Computed values

Crystal	System	Functional	Remark	Result
SiOCH model surface of methylated a-SiO2 (2.8 Si-CH3/nm², 1.4 OH/nm²)	reaction O-H* + SnCl4 → O-SnCl3* + HCl, lateral cell area 1.45 nm², under 10 Pa of gas	transition-state theory on HSE06-D3(BJ)//r2SCAN+rVV10	not checked against measurements; one patch of a glass that a learned potential made; the slab may have a lower form	Arrhenius-form activation energy for release of the gaseous product from the surface at 250 °C 0.26 eV; log10(k_des/s⁻¹) of the gaseous product at 250 °C 11.9
amorphous TiO2 with 4.1 OH per nm²	reaction O-H* + HfCpCl3 → O-Hf(C5H5)Cl2* + HCl (HfCpCl3 = trichloro(cyclopentadienyl)hafnium), 1.46 nm² cell, gas at 10 Pa	transition-state theory on rev-vdW-DF2//r2SCAN+rVV10	not checked against measurements; one patch of a glass that a learned potential made; with estimated vibrations	Arrhenius-form activation energy for release of the gaseous product from the surface at 250 °C 0.40 eV; log10(k_des/s⁻¹) of the gaseous product at 250 °C 12.1
amorphous Al2O3 with 7.2×10¹⁴ OH/cm²	reaction C2H5S* + H2 → EtSH + H* at a full inhibitor layer of ethanethiol (bound by EtSH + OH* → C2H5S* + H2O; 4.5 per nm²), lateral cell area 1.11 nm², under 10 Pa of gas	transition-state theory on rev-vdW-DF2//r2SCAN+rVV10	r2SCAN+rVV10 missed its lab check on layers' densities and losses; one patch of a glass that a learned potential made; the slab has a lower form	Arrhenius-form activation energy for release of the gaseous product from the surface at 250 °C 0.56 eV; log10(k_des/s⁻¹) of the gaseous product at 250 °C 11.2
amorphous Si3N4 with 4.3 NH2 and 4.3 NH per nm²	reaction CH3O3S* + H* → MeSO3H at a full inhibitor layer of methanesulfonic acid (bound by MeSO3H + NH2* → CH3SO3* + NH3; 3.4 per nm²), 1.16 nm² cell	transition-state theory on r2SCAN+rVV10	this method missed its lab check on layers' densities and losses; its edge-sharing tetrahedra may be unusually reactive; one patch of a glass that a learned potential made; the slab has a lower form	Arrhenius-form activation energy for release of the gaseous product from the surface at 250 °C 1.06 eV; log10(ν_des / s⁻¹) of the gaseous product at 250 °C 17.3; log10(k_des/s⁻¹) of the gaseous product at 250 °C 7.1